Calculated properties

1. ThHgTl2Br6 (R3, no. 146): r²SCAN+rVV10 shifted to the HSE06 gap long-wavelength index of refraction 1.96, high-frequency relative permittivity 3.86, real refractive index (589 nm) 2.04, optical birefringence (λ → ∞) 0.073, double refraction for 589 nm light 0.091, Abbe value 17
2. Ni2CaSi2 (I4/mmm, no. 139): r2SCAN ⟨V_Bader⟩(Ca) 12.4 Å^3, ⟨V_Bader⟩(Ni) 14.7 Å^3, ⟨V_Bader⟩(Si) 16.9 Å^3
3. Bi10Mo3O24 (C2): r²SCAN+SOC valence-band spin splitting Δ_v 11 meV, conduction band spin-splitting energy 86 meV, linear spin-splitting coefficient of the conduction band 0.35 eV Å
4. BiLaO2Se (P2_1/m, no. 11): r2SCAN G 17.1 GPa, E 47.9 GPa, transverse contraction ratio 0.40, mass per unit volume 7.18 g/cm³, bulk modulus 77.2 GPa, universal anisotropy index A^U 25
5. CaCs2GeCl6 (Fm-3m, no. 225): r²SCAN+rVV10 m*_DOS (electrons) 1.7 mₑ, conduction band effective density of states N_c at 300 K 5.4e+19 cm⁻³, spacing of the two lowest CBs 0.33 eV, m_h* 1.5 mₑ, effective hole mass for density of states calculations 3.6 mₑ, VB effective density of states at 300 K 1.7e+20 cm⁻³
6. GeN4H10F6 (P21/c): r²SCAN+rVV10 formation energy from the elements -1.18 eV per atom
7. SrY3Ru (Pmma): r2SCAN formation energy from the elements -0.19 eV per atom
8. C13H15NO4S (P2_1, no. 4): r²SCAN+rVV10 m_e* 4.60 mₑ
9. CdTeF6 (R-3, no. 148): r2SCAN zz component of the Cd electric-field-gradient tensor in its principal axis system -2.12 ×10²¹ V/m², EFG asymmetry parameter η at the Cd site 0.00, zz component of the Te electric-field-gradient tensor in its principal axis system -1.37 ×10²¹ V/m², EFG asymmetry parameter η at the Te site 0.00, zz component of the F electric-field-gradient tensor in its principal axis system 11.5 ×10²¹ V/m², EFG asymmetry parameter η at the F site 0.21
10. InRhCa3 (Fmmm, no. 69): r2SCAN ρλ along the worst axis 28.3 ×10⁻¹⁶ Ω m²
11. SnAl4Au3Y2 (P-4m2, no. 115): r2SCAN volume-normalised absorption cross-section of a small spherical particle in water over 400–700 nm 14 μm²/μm³, volume-normalised absorption cross-section of a small spherical particle in water over 700–1350 nm 6.6 μm²/μm³
12. TaTiBa2S6 (R-3m, no. 166): r2SCAN m_e* in the ab plane 0.54 mₑ, electron effective mass along [001] 0.58 mₑ
13. Sn2Pt2Rh4B (I4/mmm, no. 139): r2SCAN average net Bader charge per Rh atom -0.26 e, average net Bader charge per Pt atom -0.64 e, average net Bader charge per Sn atom 0.99 e, average net Bader charge per B atom 0.34 e
14. SnAuV6 (Pm-3, no. 200): r2SCAN d ln M/d ln V 2.77, bulk modulus 132 GPa
15. La2Pt4AlSi3 (P-4m2): r2SCAN unscreened plasma frequency 4.26 eV, root mean square (RMS) electron velocity on the Fermi surface 5.08 ×10⁵ m/s, electrical resistivity times electron MFP 14.5 ×10⁻¹⁶ Ω m², ħω_p,min 2.13 eV, maximum Drude plasma frequency 4.99 eV, figure of merit ρλ along the optimal transport axis 10.6 ×10⁻¹⁶ Ω m²
16. CuY6Te5 (C2/m, no. 12): r²SCAN+rVV10 total DOS at the Fermi energy calculated with SOC 0.29 per eV per atom
17. RbTl2CdCl5 (Immm): r²SCAN+rVV10 NN Cd–Cl separation 2.52 Å, NN Tl–Cl separation 3.13 Å, NN Rb–Cl separation 3.64 Å
18. RhCoKCl6 (C2, no. 5): r²SCAN+U+rVV10 average volume per atom 25.4 A^3/atom
19. URbBr5 (C2/c, no. 15): r²SCAN+U shifted to the HSE06 gap refractive index (589 nm, 13° from c) 1.75, n (E ∥ b, λ = 589 nm) 1.81, RI at 589 nm (vibration direction 37° from a) 1.83
20. Ga4Au3PdSr2 (P-4m2, no. 115): r2SCAN bulk modulus 79 GPa
21. PuCaNa2Cl8 (P2/m, no. 10): r²SCAN+U abs(m_spin) on Pu (SOC) 3.68 μB, net spin magnetic moment including spin–orbit interaction 3.86 μB per formula unit
22. Co23Zr6 (Fm-3m, no. 225): r2SCAN Zr 4d electron count per atom (filled states) 3.2, mean energy of the filled zirconium 4d states measured from the Fermi level -2.40 eV, Co 3d electron count per atom (filled states) 7.8, mean energy of the filled cobalt 3d states measured from the Fermi level -2.75 eV
23. CsPbNpO6 (Imma): r²SCAN shifted to the HSE06 gap long-wavelength index of refraction 2.16, high-frequency relative permittivity 4.65, real refractive index (589 nm) 2.31, optical birefringence (λ → ∞) 0.090, double refraction for 589 nm light 0.099, direct-transition absorption onset at α = 1 × 10⁴ cm⁻¹ 2.90 eV
24. V2InBiO8 (P-3m1, no. 164): r2SCAN Bi 6s electron count per atom (filled states) 1.8, Bi 6s-band center vs. VBM (occupied states) -8.19 eV, Bi 6p electron count per atom (filled states) 1.1, Bi 6p-band center vs. VBM (occupied states) -3.70 eV, In 5s electron count per atom (filled states) 0.5, In 5s-band center vs. VBM (occupied states) -5.50 eV